Simulation summary

- NbNiSi (space group F-43m): optB88-vdW volume 15.2 A^3/atom
- TaMoTe4 (space group P-6m2), +2.4% biaxial strain in the (0001) plane: PBE density of states within about 0.2 eV of the Fermi energy 0.518 states/eV per atom
- GaAlN2 (space group P3m1), P3m1 order with 38% unlike pairs: PET-OMAD-S (machine-learned potential) total energy minus that of the P3m1 configuration in which 25% of pairs are unlike -0.017 meV per atom
- Al2AsBi (space group P-4m2): PBE+D3(BJ) elastic stiffness coefficient c44 36.67 GPa, ν (Hill average) 0.275, polycrystalline longitudinal elastic wave velocity vl 4.286 km s⁻¹, polycrystalline transverse sound velocity 2.388 km s⁻¹, elastic-constant Debye temperature TD 263.5 K